- ordered Rb₀.₅Cs₀.₅Au₂As₀.₇₅P₀.₂₅ [C222]: DFT-HSE06 (remark: doubtful: it includes the strain energy of another functional's geometry) formation energy referenced to the I4̄m2 phases of RbCsAu₄P₂ and RbCsAu₄As₂ 0.676 meV per atom